Formula, Space group, Case, Functional, Result
AuAgIn3Sn, Pmm2, at 3 GPa, hybrid DFT (HSE06), "near-Fermi-level density of states (DOS, window half-width ≈ 0.2 eV) 0.276 states/eV per atom"
L12 Co3Nb, "Pm-3m, #221", -, MS1, "near-Fermi-level density of states (DOS, window half-width ≈ 0.2 eV) 0.613 states/eV per atom; mean carrier speed at the Fermi energy 3.199 10⁵ m/s"
PtTe5, Cmmm, -, rVV10, "near-Fermi-level density of states (DOS, window half-width ≈ 0.2 eV) 0.338 states/eV per atom"
Mo2NbSi6, "C222, #21", -2% (001) biaxial strain, rMS-RPBEl, "near-Fermi-level density of states (DOS, window half-width ≈ 0.2 eV) 0.291 states/eV per atom"